Computed values

rutile tin dioxide, nitrogen-nitrogen pair (NO–NO), charge -1, spin 1/2, about Cs symmetry, nucleus: Sn with 5 O at 2.05 to 2.08 Å and 1 N at 2.11 Å, 2.11 Å from the atom with the most spin, mean of 2 alike by PBEsol on HSE06 geometries -> net spin on the atom (in its Voronoi cell) -0.004 electrons
the gas-phase dissociation SiCl3(hfac)⁺ → SiCl2(hfac)⁺ + Cl, hfac: hexafluoroacetylacetonato by ωB97M-V//ωB97X-D3(BJ) (remark: not checked against measurements) -> dissociation energy at 0 K 0.03 eV
displacement of 2 H2O from [Ba(H2O)9]²⁺ by Cl⁻ to yield [BaCl(H2O)7]⁺ in water by r2SCAN-D4/SMD//B3LYP-D4 with no outer waters (remark: the same calculation in ωB97M-V/SMD missed its lab check; the method's mean absolute error on like measurements is 10.1 log units) -> log10 of the binding constant at 25 °C 5.6
non-crystalline HfSiO4, reaction Hf-O + HBr → Hf-Br + H-O of one molecule with one Hf-O bond, for one 2.11 Å bond chosen as representative, with 6 O around the Hf under attack and 1 Si plus 2 Hf around the leaving O, at 92° and 135° to the bond by r2SCAN+rVV10 (remark: a learned potential made the glass) -> computed gap of the cell at Γ (before the molecule comes) 4.64 eV, computed gap of the cell at Γ (with the molecule beside it, before it reacts) 4.12 eV